Computed values

crystal & symmetry & theory & DOS near E_F (about ±0.2 eV) [states/eV per atom] \\
\hline
Lu4RuAuAg2 & R-3m & r²SCAN & 0.500 \\